First-principles data

## RbRuO3 (P21/c)
PBEsol results
remark: not the ground state
mean bond length between the Rb site and its 5 nearest neighbours: 2.889 Å